DFT results

According to DFT-r2SCAN, an O atom (bonded to 2 Ga and 1 Zn; 2.81 Å from the defect) at interstitial H (charge -1; as H on metal; nearest metals Ga at 1.5 Å, Zn at 2.1 Å, Ga at 2.5 Å, Ga at 2.8 Å and Ga at 2.9 Å) in amorphous Ga-Zn oxide (Ga:Zn = 5:1) (remark: not checked against measurements; a learned potential made the glass; usually not the lowest form at this charge; without the cell's charged background, about 0.2 eV higher per unit of positive charge; with the core hole its sign may differ) has an initial-state O 1s binding-energy shift (relative to its element's mean in the defect-free film) of -0.45 eV and an initial-state O 1s binding-energy shift (relative to the same atom without the defect) of -0.04 eV.
At the DFT-r2SCAN level, an O atom (bonded to 1 In and 3 Zn; 3.12 Å from the defect) at an O vacancy (charge +2; the missing O was bonded to 2 In and 2 Zn; nearest metals Zn at 2.2 Å, In at 2.5 Å, In at 2.6 Å, Zn at 2.7 Å and Zn at 3.1 Å) in amorphous In-Zn oxide (In:Zn = 1:2) (remark: not checked against measurements; a learned potential made the glass; without the cell's charged background, about 0.2 eV higher per unit of positive charge; with the core hole its sign may differ) shows an initial-state O 1s binding-energy shift (relative to its element's mean in the defect-free film) of 0.21 eV and an initial-state O 1s binding-energy shift (relative to the same atom without the defect) of 0.34 eV.
According to DFT-r2SCAN, an O atom (bonded to 1 Ga and 2 Zn; to 1 Ga and 3 Zn without the defect; 3.41 Å from the defect) at interstitial H (charge +1; as a hydroxyl; nearest metals Zn at 2.4 Å, Zn at 2.4 Å, Zn at 2.6 Å, Ga at 2.8 Å and Zn at 2.8 Å) in amorphous In-Ga-Zn oxide (In:Ga:Zn = 1:3:6) (remark: not checked against measurements; a learned potential made the glass; includes a lasting rearrangement of the glass; without the cell's charged background, about 0.2 eV higher per unit of positive charge; with the core hole its sign may differ) has an initial-state O 1s binding-energy shift (relative to its element's mean in the defect-free film) of -0.30 eV and an initial-state O 1s binding-energy shift (relative to the same atom without the defect) of -0.70 eV.
At the DFT-r2SCAN level, an O atom (bonded to 2 Ga and 1 Zn; 2.16 Å from the defect) at an O vacancy with one H 3.6 Å away (charge -1; as H on metal; the missing O was bonded to 2 Ga and 1 Zn; the metals nearest to the vacant site are Ga at 1.5 Å, Ga at 1.6 Å, Zn at 2.1 Å, Ga at 3.2 Å and Ga at 3.2 Å) in amorphous Ga-Zn-O with Ga:Zn = 2:1 (remark: not checked against measurements; a learned potential made the glass; metals trap two of the electrons; includes a lasting rearrangement of the glass; without the cell's charged background, about 0.2 eV higher per unit of positive charge; with the core hole its sign may differ) shows an initial-state O 1s binding-energy shift (relative to its element's mean in the defect-free film) of -0.27 eV and an initial-state O 1s binding-energy shift (relative to the same atom without the defect) of 0.13 eV.
According to DFT-r2SCAN, an O atom (bonded to 4 Zn; 3.85 Å from the defect) at interstitial H (charge +1; as a hydroxyl; nearest metals Zn at 2.3 Å, In at 2.5 Å, In at 2.5 Å, In at 2.7 Å and In at 2.8 Å) in amorphous In-Zn oxide (In:Zn = 1:3) (remark: not checked against measurements; a learned potential made the glass; without the cell's charged background, about 0.2 eV higher per unit of positive charge; with the core hole its sign may differ) has an initial-state O 1s binding-energy shift (relative to its element's mean in the defect-free film) of 0.14 eV and an initial-state O 1s binding-energy shift (relative to the same atom without the defect) of -0.04 eV.
According to DFT-r2SCAN, an O vacancy holding one H (charge -1; with two electrons trapped on metals) in amorphous In-Ga-Zn oxide (In:Ga:Zn = 5:1:3) (remark: not checked against measurements; a learned potential made the glass; without the cell's charged background, about 0.2 eV higher per unit of positive charge; with the core hole its sign may differ; most sites may ionize in a larger cell; most sites are probably less stable than at charge +1) has an initial-state O 1s binding-energy shift (averaged over the O within 4 Å of the defect, relative to the same atoms without it, mean over 18 sites) of -0.10 eV, an initial-state O 1s binding-energy shift (averaged over the O within 4 Å of the defect, relative to the same atoms without it, lowest of 18 sites) of -0.27 eV and an initial-state O 1s binding-energy shift (averaged over the O within 4 Å of the defect, relative to the same atoms without it, highest of 18 sites) of 0.07 eV.
According to DFT-r2SCAN, an O atom (bonded to 3 Ga; 3.14 Å from the defect) at an O vacancy with one H 4.1 Å away (charge +1; as H on metal; the missing O was bonded to 3 Ga; the metals nearest to the vacant site are Ga at 2.2 Å, Ga at 2.6 Å, Ga at 2.9 Å, Ga at 3.1 Å and Ga at 3.1 Å) in amorphous In-Ga-O with In:Ga = 1:5 (remark: not checked against measurements; a learned potential made the glass; without the cell's charged background, about 0.2 eV higher per unit of positive charge; with the core hole its sign may differ) has an initial-state O 1s binding-energy shift (relative to its element's mean in the defect-free film) of 0.17 eV and an initial-state O 1s binding-energy shift (relative to the same atom without the defect) of -0.38 eV.
According to DFT-r2SCAN, an O atom (bonded to 3 In; to 4 In without the defect; 2.52 Å from the defect) at an O vacancy holding two H (charge 0; as two H on metals; the missing O was bonded to 3 In and 1 Ga; nearest metals Ga at 1.9 Å, In at 2.3 Å, In at 2.4 Å, In at 2.8 Å and Zn at 3.3 Å) in InGaZnO$_4$ (amorphous, low density, 5.53 g/cm³) (remark: not checked against measurements; a learned potential made the glass; includes a lasting rearrangement of the glass; with the core hole its sign may differ) has an initial-state O 1s binding-energy shift (relative to its element's mean in the defect-free film) of 0.03 eV and an initial-state O 1s binding-energy shift (relative to the same atom without the defect) of 0.19 eV.
According to DFT-r2SCAN, an O atom (bonded to 3 Ga; 2.94 Å from the defect) at an O vacancy (charge 0; the missing O was bonded to 3 Ga; nearest metals Ga at 2.2 Å, Ga at 2.3 Å, Ga at 2.3 Å, Zn at 2.8 Å and Ga at 3.1 Å) in amorphous oxide with a metal composition of In:Ga:Zn = 1:4:1 (remark: not checked against measurements; a learned potential made the glass; includes a lasting rearrangement of the glass; with the core hole its sign may differ) has an initial-state O 1s binding-energy shift (relative to its element's mean in the defect-free film) of 0.11 eV and an initial-state O 1s binding-energy shift (relative to the same atom without the defect) of -0.02 eV.
At the DFT-r2SCAN level, an O atom (bonded to 2 In, 1 Ga and 1 Zn; 3.85 Å from the defect) at an O vacancy holding one H (charge +1; as H on metal; the missing O was bonded to 3 In and 1 Zn; nearest metals In at 2.0 Å, Zn at 2.0 Å, In at 2.3 Å, In at 2.4 Å and Ga at 3.2 Å) in amorphous oxide with a metal composition of In:Ga:Zn = 2:1:1 (remark: not checked against measurements; a learned potential made the glass; without the cell's charged background, about 0.2 eV higher per unit of positive charge; with the core hole its sign may differ) shows an initial-state O 1s binding-energy shift (relative to its element's mean in the defect-free film) of -0.12 eV and an initial-state O 1s binding-energy shift (relative to the same atom without the defect) of 0.05 eV.
According to DFT-r2SCAN, an O atom (bonded to 4 In; 3.11 Å from the defect) at an O vacancy holding one H (charge +1; as H on metal; the missing O was bonded to 1 In, 1 Ga and 1 Zn; nearest metals Ga at 1.8 Å, Zn at 2.0 Å, In at 2.2 Å, In at 3.3 Å and In at 3.7 Å) in amorphous oxide with a metal composition of In:Ga:Zn = 10:1:1 (remark: not checked against measurements; a learned potential made the glass; the structure isn't a minimum in HSE06; without the cell's charged background, about 0.2 eV higher per unit of positive charge; with the core hole its sign may differ) has an initial-state O 1s binding-energy shift (relative to its element's mean in the defect-free film) of 0.17 eV and an initial-state O 1s binding-energy shift (relative to the same atom without the defect) of 0.12 eV.
At the DFT-r2SCAN level, an O atom (bonded to 1 In, 1 Ga and 1 Zn; to 1 In, 1 Ga and 2 Zn without the defect; 3.85 Å from the defect) at interstitial H (charge +1; as a hydroxyl; nearest metals Zn at 2.4 Å, Ga at 2.4 Å, Zn at 2.6 Å, In at 2.7 Å and Ga at 2.8 Å) in amorphous oxide with a metal composition of In:Ga:Zn = 1:1:4 (remark: not checked against measurements; a learned potential made the glass; includes a lasting rearrangement of the glass; without the cell's charged background, about 0.2 eV higher per unit of positive charge; with the core hole its sign may differ) shows an initial-state O 1s binding-energy shift (relative to its element's mean in the defect-free film) of -0.20 eV and an initial-state O 1s binding-energy shift (relative to the same atom without the defect) of -0.28 eV.
According to DFT-r2SCAN, an O atom (bonded to 3 In; to 4 In without the defect; 2.56 Å from the defect) at an O vacancy holding two H (charge 0; as two H on metals; the missing O was bonded to 1 In and 2 Ga; nearest metals In at 1.9 Å, Ga at 2.0 Å, Ga at 2.5 Å, Ga at 3.2 Å and Ga at 3.6 Å) in amorphous oxide with a metal composition of In:Ga:Zn = 2:3:1 (remark: not checked against measurements; a learned potential made the glass; includes a lasting rearrangement of the glass; with the core hole its sign may differ) has an initial-state O 1s binding-energy shift (relative to its element's mean in the defect-free film) of -0.42 eV and an initial-state O 1s binding-energy shift (relative to the same atom without the defect) of -0.48 eV.
According to DFT-r2SCAN, an O atom (bonded to 3 In; 2.65 Å from the defect) at an O vacancy holding one H (charge +1; as H on metal; the missing O was bonded to 3 In; nearest metals In at 1.9 Å, In at 2.0 Å, In at 2.1 Å, Zn at 3.5 Å and In at 3.5 Å) in amorphous In-Zn oxide (In:Zn = 5:1) (remark: not checked against measurements; a learned potential made the glass; without the cell's charged background, about 0.2 eV higher per unit of positive charge; with the core hole its sign may differ) has an initial-state O 1s binding-energy shift (relative to its element's mean in the defect-free film) of -0.47 eV and an initial-state O 1s binding-energy shift (relative to the same atom without the defect) of -0.04 eV.
At the DFT-r2SCAN level, an O atom (bonded to 3 Ga; 2.95 Å from the defect) at an O vacancy (charge 0; the missing O was bonded to 1 In and 3 Ga; nearest metals Ga at 1.6 Å, Ga at 1.7 Å, Ga at 2.3 Å, In at 2.7 Å and Ga at 3.2 Å) in amorphous In-Ga-O with In:Ga = 1:2 (remark: not checked against measurements; a learned potential made the glass; with the core hole its sign may differ) shows an initial-state O 1s binding-energy shift (relative to its element's mean in the defect-free film) of 0.20 eV and an initial-state O 1s binding-energy shift (relative to the same atom without the defect) of -0.20 eV.
At the DFT-r2SCAN level, an O atom (bonded to 1 In, 1 Ga and 1 Zn; 2.92 Å from the defect) at an O vacancy holding one H (charge +1; as H on metal; the missing O was bonded to 2 Ga and 1 Zn; nearest metals Ga at 1.7 Å, Zn at 2.2 Å, Ga at 2.9 Å, Ga at 3.0 Å and Zn at 3.3 Å) in amorphous oxide with a metal composition of In:Ga:Zn = 1:2:1 (remark: not checked against measurements; a learned potential made the glass; includes a lasting rearrangement of the glass; without the cell's charged background, about 0.2 eV higher per unit of positive charge; with the core hole its sign may differ) shows an initial-state O 1s binding-energy shift (relative to its element's mean in the defect-free film) of 0.25 eV and an initial-state O 1s binding-energy shift (relative to the same atom without the defect) of -0.11 eV.
According to DFT-r2SCAN, an O atom (bonded to 3 In and 1 Ga; 2.98 Å from the defect) at interstitial H (charge -1; as a hydroxyl; nearest metals Ga at 2.3 Å, Zn at 2.6 Å, In at 2.7 Å, Ga at 2.8 Å and In at 2.8 Å) in amorphous oxide with a metal composition of In:Ga:Zn = 3:1:2 (remark: not checked against measurements; a learned potential made the glass; it may ionize in a larger cell; metals trap two of the electrons, and in HSE06 such forms are almost never as stable as charge +1; without the cell's charged background, about 0.2 eV higher per unit of positive charge; with the core hole its sign may differ) has an initial-state O 1s binding-energy shift (relative to its element's mean in the defect-free film) of -0.31 eV and an initial-state O 1s binding-energy shift (relative to the same atom without the defect) of -0.04 eV.
According to DFT-r2SCAN, an O atom (bonded to 4 In; 3.55 Å from the defect) at an O vacancy holding two H (charge +2; as one H on metal and a hydroxyl; the missing O was bonded to 4 In; nearest metals In at 2.0 Å, In at 2.3 Å, In at 2.4 Å, In at 2.9 Å and In at 4.0 Å) in amorphous In2O3 (remark: not checked against measurements; a learned potential made the glass; without the cell's charged background, about 0.2 eV higher per unit of positive charge; with the core hole its sign may differ) has an initial-state O 1s binding-energy shift (relative to its element's mean in the defect-free film) of 0.48 eV and an initial-state O 1s binding-energy shift (relative to the same atom without the defect) of -0.01 eV.
According to DFT-r2SCAN, an O atom (neighbours Zn at 1.83 Å (which has 3 O), Zn at 1.97 Å (5 O), In at 2.04 Å (4 O); 2.59 Å from the defect) at an O vacancy (charge +2; the missing O was bonded to 1 In and 3 Zn; nearest metals Zn at 1.9 Å, Zn at 2.3 Å, Zn at 2.4 Å, In at 2.5 Å and In at 3.3 Å) in amorphous In-Zn-O with In:Zn = 2:1 (remark: not checked against measurements; a learned potential made the glass; without the cell's charged background, about 0.2 eV higher per unit of positive charge; with the core hole its sign may differ) has an initial-state O 1s binding-energy shift (relative to its element's mean in the defect-free film) of 0.05 eV and an initial-state O 1s binding-energy shift (relative to the same atom without the defect) of 0.81 eV.
According to DFT-r2SCAN, an O atom (bonded to 4 In; 2.68 Å from the defect) at an O vacancy holding two H (charge +2; as one H on metal and a hydroxyl; the missing O was bonded to 3 In and 1 Zn; nearest metals In at 2.1 Å, In at 2.2 Å, Zn at 2.7 Å, In at 2.7 Å and Zn at 2.9 Å) in amorphous oxide with a metal composition of In:Ga:Zn = 3:1:1 (remark: not checked against measurements; a learned potential made the glass; without the cell's charged background, about 0.2 eV higher per unit of positive charge; with the core hole its sign may differ) has an initial-state O 1s binding-energy shift (relative to its element's mean in the defect-free film) of 0.50 eV and an initial-state O 1s binding-energy shift (relative to the same atom without the defect) of 0.21 eV.
At the DFT-r2SCAN level, an O atom (bonded to 1 In, 1 Ga and 1 Zn; 3.19 Å from the defect) at an O vacancy holding one H (charge -1; as H on metal; the missing O was bonded to 2 In, 1 Ga and 1 Zn; nearest metals Ga at 2.1 Å, In at 2.2 Å, Zn at 2.2 Å, In at 2.4 Å and Zn at 3.2 Å) in amorphous In-Ga-Zn oxide (In:Ga:Zn = 1:3:2) (remark: not checked against measurements; a learned potential made the glass; it may ionize in a larger cell; metals trap two of the electrons, and in HSE06 such forms are almost never as stable as charge +1; without the cell's charged background, about 0.2 eV higher per unit of positive charge; with the core hole its sign may differ) shows an initial-state O 1s binding-energy shift (relative to its element's mean in the defect-free film) of -0.52 eV and an initial-state O 1s binding-energy shift (relative to the same atom without the defect) of -0.18 eV.
At the DFT-r2SCAN level, an O atom (bonded to 1 Ga and 2 Zn; 3.36 Å from the defect) at an O vacancy holding one H (charge +1; as H on metal; the missing O was bonded to 3 Ga; nearest metals Ga at 1.8 Å, Ga at 1.9 Å, Ga at 2.5 Å, Zn at 3.4 Å and Zn at 3.6 Å) in amorphous Ga-Zn-O with Ga:Zn = 1:2 (remark: not checked against measurements; a learned potential made the glass; includes a lasting rearrangement of the glass; without the cell's charged background, about 0.2 eV higher per unit of positive charge; with the core hole its sign may differ) shows an initial-state O 1s binding-energy shift (relative to its element's mean in the defect-free film) of -0.06 eV and an initial-state O 1s binding-energy shift (relative to the same atom without the defect) of -0.16 eV.
At the DFT-r2SCAN level, an O atom (bonded to 4 Zn; 3.79 Å from the defect) at interstitial H (charge -1; as a hydroxyl; nearest metals Zn at 2.4 Å, Zn at 2.5 Å, Zn at 2.7 Å, Zn at 2.8 Å and In at 2.8 Å) in amorphous In-Zn oxide (In:Zn = 1:5) (remark: not checked against measurements; a learned potential made the glass; it may ionize in a larger cell; metals trap two of the electrons, and in HSE06 such forms are almost never as stable as charge +1; includes a lasting rearrangement of the glass; without the cell's charged background, about 0.2 eV higher per unit of positive charge; with the core hole its sign may differ) shows an initial-state O 1s binding-energy shift (relative to its element's mean in the defect-free film) of 0.06 eV and an initial-state O 1s binding-energy shift (relative to the same atom without the defect) of 0.20 eV.
At the DFT-r2SCAN level, an O atom (bonded to 3 In and 1 Ga; 3.70 Å from the defect) at interstitial H (charge +1; as a hydroxyl; nearest metals Ga at 2.5 Å, In at 2.6 Å, Ga at 2.6 Å, In at 2.7 Å and In at 2.8 Å) in amorphous oxide with a metal composition of In:Ga:Zn = 3:2:1 (remark: not checked against measurements; a learned potential made the glass; without the cell's charged background, about 0.2 eV higher per unit of positive charge; with the core hole its sign may differ) shows an initial-state O 1s binding-energy shift (relative to its element's mean in the defect-free film) of 0.18 eV and an initial-state O 1s binding-energy shift (relative to the same atom without the defect) of 0.00 eV.